{"formula": "B2CoIrSc", "sg": "I-4m2, tetragonal", "xc": "GGA-PBEsol", "C33 [GPa]": 332.2, "C44 [GPa]": 126.5, "VRH Poisson's ratio": 0.260, "longitudinal sound speed in the polycrystalline material [km/s]": 6.364, "speed of sound (shear waves, polycrystal) [km/s]": 3.623, "Debye temperature Θ_D from the average sound velocity [K]": 538.4}